DFT results

Cu2O(100) surface bearing 5.6 bridging OH groups per nm², representing the native oxide of copper, inhibitor layer of trimethoxy(propyl)silane (bound by Si(nPr)(OMe)3 + H* → SiC5H13O2* + CH4O), 1.43 nm² surface unit cell by r2SCAN+rVV10 (remark: this method missed its lab check on layers' densities and losses; this layer may not form) -> saturation coverage θ_sat (filled until no sites remain or further molecules gain over 0.5 eV less than the first) 2.1 molecules per nm²
Sb-substituted wurtzite AlN (4.17% cation-site substitution), zero external stress, random alloy modelled by one Al46Sb2N48 SQS, no domain walls by DFT-r2SCAN (remark: not checked against measurements) -> elastic stiffness coefficient c11 (Voigt notation) 383 GPa, elastic stiffness coefficient c12 (Voigt notation) 134 GPa, elastic stiffness coefficient c13 (Voigt notation) 101 GPa, elastic stiffness coefficient c33 (Voigt notation) 364 GPa, elastic stiffness coefficient c44 (Voigt notation) 105 GPa
gas-phase dissociative ionization e⁻ + GaMe(OH) → Ga(OH)⁺ + CH3 + 2 e⁻ by r2SCAN-D4//ωB97X-D3(BJ) (remark: not checked against measurements) -> reaction threshold energy from thermochemistry at 0 K 10.42 eV
methylated a-SiO2 slab modeling SiOCH, bearing 2.8 Si-CH3 groups and 1.4 OH groups per nm², methylsilane adsorbed, 1.45 nm² periodic slab, gas held at 10 Pa by transition-state theory on optB88-vdW//r2SCAN+rVV10 (remark: not checked against measurements; one patch of a glass that a learned potential made; the slab may have a lower form) -> log10 θ_mol,eq (fractional, non-reactive) at 250 °C -6.0
SiH3Cl on W(110) by RPBE//rev-vdW-DF2 (remark: the same calculation in rev-vdW-DF2 missed its lab check; some starts fell apart, so it may be short-lived) -> chemisorption or physisorption energy (negative if bound) -2.07 eV, energy of formation from SiH4(g), HCl(g) and H2(g) -2.75 eV
reaction Rh(acac)(cod)* → Rh(cod)* + acac* on Rh(211), acac: acetylacetonate, cod: 1,5-cyclooctadiene by harmonic transition-state theory on optB88-vdW//rev-vdW-DF2 (remark: the same calculation in rev-vdW-DF2 missed its lab check on barriers; DFT didn't follow the whole path) -> log10 of the forward rate coefficient in s⁻¹ at 200 °C 10.3, log10 of the forward rate coefficient in s⁻¹ at 300 °C 10.8, log10 of the forward rate coefficient in s⁻¹ at 400 °C 11.2, common logarithm of the rate constant of the back reaction in s⁻¹ per site, at 300 °C and unit coverages -1.8, log10 γ at 300 °C, γ = reaction probability per gas-surface collision 0.0
InGaZnO4 (IGZO) [P2/m], substitutional chromium on the gallium site (Cr_{Ga}), Ga and Zn ordered in rows, charge 0, spin 3/2, about Cs symmetry, nucleus: In with 6 O at 2.15 to 2.21 Å, 3.63 Å from the atom with the most spin, mean of 2 alike by DD-PBE0 on HSE06 geometries -> net unpaired spin inside the atomic Voronoi polyhedron 0.002 electrons
AlCl adsorbed on Al/Sc-terminated Al3Sc(111), 1.16 nm² surface supercell by RPBE//rev-vdW-DF2 (remark: not checked against measurements; lies above a mixture of thinner and denser layers in rev-vdW-DF2) -> average chemisorption or physisorption energy per adsorbate at 8.6 per nm², negative if bound -1.45 eV
monolayer MoS2, with one top S in 16 missing, etch step CHF3(g) → CHF2 (on 1 S) + F (on 2 Mo) (CHF3 breaking its C-F bond), surface unit cell of 1.40 nm² by rev-vdW-DF2//r2SCAN+rVV10 (remark: not checked against measurements; its electronic state is in doubt) -> activation energy from the adsorbed state 1.47 eV, transition state energy with respect to the separated reactants 1.28 eV, reverse barrier from an intermediate 0.23 eV, overall barrier (largest rise from any state to a later one) 1.47 eV
LaF3(0001) surface, reaction La* + PMe3(g) → La(PMe3)* at a top La atom (originally bonded to 9 F), surface unit cell of 1.33 nm² by RPBE//r2SCAN+rVV10 (remark: not checked against measurements) -> energy of reaction for ligand uptake -0.11 eV
β-Si3N4(0001) with 6.0 NH2 and 6.0 NH per nm², band of the rock of NH2 bonded to two Si (one mode per cell) at the reacting site before the step N-MoCl4* + NH3 → N-MoCl3(NH2)* + HCl (earlier: MoCl5 binds at N-H and loses Cl as HCl; one surface proton had also moved), 1.5 nm² cell by r2SCAN+rVV10 (remark: not checked against measurements; less sure, as it couples to atoms that were held) -> surface-normal component of the infrared intensity per cell 4.8 km/mol
Ru2Si [Pnma], 0.2 atomic percent excess silicon by RPBE + dilute-defect thermodynamics (remark: the same calculation in r2SCAN missed its lab check on diffusion in compounds; a lower path may exist) -> Arrhenius activation energy of D_b for the Ru antisite-vacancy pair at 300 °C, including defect formation and migration 8.06 eV, Arrhenius activation energy of D_b for the Si antisite-vacancy pair at 300 °C, including defect formation and migration 1.99 eV, effective diffusion activation energy parallel to b at 300 °C, divacancy mechanism, including formation and migration terms 5.44 eV, apparent activation energy for b-axis diffusion at 300 °C, Si interstitial mechanism, formation plus migration 2.89 eV
titanium at the Σ9 (221)[1-10] symmetric tilt grain boundary in bcc molybdenum, area per solute atom of 0.89 nm² by DFT-PBEsol (remark: only its sign in r2SCAN was checked against measurements) -> change in Griffith work of interfacial separation per solute atom (Rice-Wang, negative if embrittling), solute at the energetically preferred site on either fracture surface 0.03 eV
Si atom at an interstitial site inside a suspended 2H-WSe2 monolayer by rev-vdW-DF2 (remark: the same atoms are lower as another defect; not checked against measurements) -> formation energy when neutral (from diamond-structure Si) 3.76 eV
polar orthorhombic (Pca21) ZrO2 with Ge on 6.25% of the cation sites, with the dopants filling adjacent cation planes in turn, normal to the polar phase's b axis, stress-free, Zr30Ge2O64 cell, uniform polarization reversal with the polar and spacer layers swapping roles by HSE06 on r2SCAN+rVV10 geometries -> calculated E_gap (at the transition state) 5.67 eV
zinc-blende GeSi, substitutional bismuth on the germanium site (Bi_{Ge}), ordered model, q = +1, n_def = 1×10²⁰ cm⁻³, T = 300 K, BTE-RTA without phonon-carrier scattering by r2SCAN + T-matrix and Boltzmann transport (remark: this method missed its lab check on dopants that give free carriers; the real, disordered material conducts heat much less well) -> 50% accumulation frequency of the lattice thermal conductivity 1.7 THz, phonon MFP Λ at κ_cum/κ_L = 50% 130 nm
the reaction Cu(CH3)* + H* → Cu* + CH4* on Al-terminated θ-CuAl2(001) by optB88-vdW//rev-vdW-DF2 (remark: the same calculation in rev-vdW-DF2 missed its lab check; the saddle is only one stage's, and another may be higher; a lower minimum lies just before the saddle; DFT didn't follow the whole path) -> transition-state energy relative to the separately adsorbed reactants 0.83 eV
4H-silicon carbide, substitutional gold on the carbon site (Au_{C}), at the 2b position with 4 silicon neighbors averaging 1.88 Å away, atoms exchanged with the elements in their pure form by r2SCAN with HSE06 band edges (remark: not converged with the cell's size; not checked against measurements) -> formation energy with the Fermi level at midgap 6.63 eV, equilibrium charge state for a mid-gap Fermi level 2 e
unsupported 3-cation-layer (111) slab cleaved from ferroelectric o-Hf0.5Zr0.5O2 (Pca21), polarization along the c axis, alternating Hf/Zr layers, coverage of 4 H2O per 45 Å² on each surface by LDA on r2SCAN+rVV10 geometries (remark: not checked against measurements; includes the effect of the field from its faces' net charge) -> surface excess energy per unit area relative to the parent crystal and gaseous H2O at 0 K, averaged over both sides -0.667 J/m2, excess energy over the bulk monoclinic (P21/c) polymorph and free H2O molecules at 0 K -271.6 meV per cation
substrate-free ZrO2 film 8 cation layers thick, cut parallel to the (112) plane of the tetragonal P42/nmc crystal, indices for (a, b, c) = (3.6, 3.6, 5.2) Å, 4 H2O(ads) per 37 Å² on each side by r2SCAN+rVV10 (remark: not checked against measurements; it may have no barrier to the lower form; sensitive to the arrangement of H; only metastable; the k-mesh can miss a band edge) -> average ionization potential of the two surfaces 6.36 eV, electron affinity averaged over both surfaces 1.61 eV, calculated E_gap (counting any surface states) 4.75 eV
the gas-phase reaction AsH2(OH) → AsH + H2O by ωB97M(2)//PBE0-D3(BJ) (remark: not checked against measurements) -> ΔH_rxn at 298 K 124.5 kJ mol⁻¹
ferroelectric orthorhombic (Pca2_1) ZrO2(001) sandwiched between IrAl(110) electrodes under short-circuit conditions, 8 cation planes thick, CsCl-type IrAl strained to fit the film, abrupt single-domain model, polarization counted from cubic fluorite, at the interface that the polarization points away from by r2SCAN+rVV10 (remark: not checked against measurements; the film reconstructed here) -> number of contacts per unit area between film O and electrode Al atoms 8.8 per nm², closest O(film)···Al(electrode) contact 1.74 Å, average O–Al contact length (O in the film, Al in the electrode) 1.85 Å, number of contacts per unit area between film O and electrode Ir atoms 6.3 per nm², closest O(film)···Ir(electrode) contact 2.05 Å, average O–Ir contact length (O in the film, Ir in the electrode) 2.15 Å
OH-terminated a-WO3 (4.1 OH/nm²) as a model for tungsten native oxide, tetrakis(dimethylamido)hafnium adsorbed on a full inhibitor layer of trimethoxy(propyl)silane (bound by Si(nPr)(OMe)3 + H* → SiC5H13O2* + CH4O; 2.0 per nm²), 1.46 nm² periodic slab, gas held at 10 Pa by transition-state theory on HSE06-D3(BJ)//r2SCAN+rVV10 (remark: not checked against measurements; its electronic state is in doubt; may be too low, as electrons probably enter the slab's coarsely sampled conduction band; one patch of a glass that a learned potential made; the adsorbed precursor has a lower state, perhaps behind a barrier; with estimated vibrations) -> log10 θ_mol,eq (fractional, non-reactive) at 250 °C -15.6
complexation equilibrium [Ni(H2O)6]²⁺ + C2H2O2S²⁻ ⇌ [Ni(C2H2O2S)(H2O)4] + 2 H2O in water, ligand, in any protonation state: thioglycolate by r2SCAN-D4/SMD//B3LYP-D4 with 12 explicit outer waters (remark: the same calculation in ωB97M-V/SMD missed its lab check; the method's mean absolute error on like measurements is 1.9 log units) -> log₁₀ K_bind (25 °C) 8.5
Si(100)-(2×1) slab with one OH at the same end of every dimer in a row and one H at the opposite end, C atom (in C2HF3O2; bonded to 2 O and C, and to Si of the surface) of reacted CF3COOH (inserted into a surface Si-Si bond), surface concentration Γ = 0.85 nm⁻² by r2SCAN on r2SCAN+rVV10 geometries (remark: other products may be lower) -> C Bader charge (ground state) 0.61 e, Bader charge of C with the core hole (hole charge included) -0.14 e, adsorbate Bader electron gain in the core-hole state (overstates charge transfer) 0.35
missing oxygen atom in amorphous In-Ga-Zn oxide with In, Ga and Zn in the atomic ratio 1:2:1, structure 3, 171 atoms per cell by r2SCAN + transition-state theory (remark: a learned potential made the glass; not checked against measurements; corrected for the glass's own relaxation) -> activation energy E_a for diffusion of the defect with charge +2 between 100 and 400 °C 1.53 eV, log10 of the diffusion prefactor in cm²/s (charge +2, 100 to 400 °C) -1.2
single interstitial Sb atom in a-Ta2N, inserted into the largest voids, then relaxed, average over sites by PBEsol on r2SCAN geometries (remark: the same calculation in r2SCAN missed its lab check; a learned potential made the glass; other atoms move most in some hops; the glass settled further at some sites; some hops don't start from their lowest state; single hops understate the barrier to diffusion) -> single-hop diffusion barrier, easiest hop 2.16 eV, saddle-point solution energy of the lowest-barrier hop vs. bulk Sb 2.32 eV
gas-phase dissociative ionization e⁻ + Mn(EtCp)2 → Mn(EtCp) + EtCp⁺ + 2 e⁻ by r2SCAN-D4//ωB97X-D3(BJ) (remark: not checked against measurements; a ground state's spin is unsure) -> reaction threshold energy from thermochemistry at 0 K 10.73 eV
amorphous HfO2 with 6.7 OH per nm², dimethylbis(methylcyclopentadienyl)hafnium adsorbed on a full inhibitor layer of (dimethylamino)trimethylsilane (bound by SiMe3(NMe2) + H* → SiC3H9* + C2H7N; 2.5 per nm²), less one molecule per cell,, 1.19 nm² cell by transition-state theory on optB88-vdW//r2SCAN+rVV10 (remark: not checked against measurements; one patch of a glass that a learned potential made; with estimated vibrations) -> Arrhenius E_des for intact molecular desorption at 250 °C 1.21 eV, common logarithm of k_des in s⁻¹ for the molecularly adsorbed species leaving intact at 150 °C 3.9, common logarithm of k_des in s⁻¹ for the molecularly adsorbed species leaving intact at 250 °C 6.7, common logarithm of k_des in s⁻¹ for the molecularly adsorbed species leaving intact at 350 °C 8.6
P42/nmc-phase Hf0.5Zr0.5O2 whose cation sites are 6.25% Ni and whose O sites are 3.12% vacant, the vacancies compensating the dopant, fully relaxed Hf15Zr15Ni2O62 supercell, one special quasi-random structure by DFT-PBEsol (remark: the same calculation in r2SCAN+rVV10 missed its lab check) -> ΔE relative to the polar Pca2_1 phase 1.0 meV per formula unit
amorphous oxide of In and Zn in the atomic ratio 1:2, O atom (bonded to 2 In and 2 Zn; to 3 In and 2 Zn without the defect; 3.39 Å from the defect) at an O vacancy holding two H (charge 0; as two H on metals; the missing O was bonded to 4 In; nearest metals In at 2.3 Å, In at 2.6 Å, In at 2.6 Å, In at 2.8 Å and Zn at 3.0 Å) by LAK on r2SCAN geometries (remark: such values missed their lab check; a learned potential made the glass) -> ¹⁷O NMR quadrupolar coupling parameter C_Q 1.33 MHz
gaseous PCl2(OSiMe3)⁺, doublet, cation of: dichloro(trimethylsiloxy)phosphine by ωB97X-D3(BJ) -> Hirshfeld spin population on the trimethylsiloxo ligand 0.15